Compound & Symmetry & Theory & Result \\
\hline
Na2NH5 & Cm, No. 8 & r2SCAN+rVV10 & cell volume per atom 12 Å3/atom \\
Ta2WPd & P4/nmm & r2SCAN meta-GGA & shear elastic modulus 66 GPa; Young's modulus of elasticity 181 GPa \\
Cu3Ni & Pm-3m, No. 221 & r2SCAN meta-GGA & shear elastic modulus 58 GPa; Young's modulus of elasticity 158 GPa \\
Tm2YSiO5N & Cc & r2SCAN meta-GGA & cell volume per atom 13 Å3/atom \\